LAK with a full core hole on r2SCAN geometries predicts that an O atom (neighbours Zn at 1.84 Å (which has 3 O), Zn at 1.85 Å (4 O), Zn at 1.96 Å (4 O)) in underdense amorphous InGaZnO4 of density 4.75 g/cm³ (defect-free, quenched sample 6, 1 eV broadening, energy scale calibrated to ZnO's measured peak) (remark: such values missed their lab check; a learned potential made the glass) has a leading-edge position of the O K-edge XAS at σ_abs = 0.25 Mb of 531.45 eV, an O K-edge XAS centroid (528–548 eV) of 538.59 eV, an O K-edge XAS peak position (1st of 2 peaks) of 533.5 eV and an O K-edge NEXAFS peak energy (2nd peak out of 2) of 539.1 eV.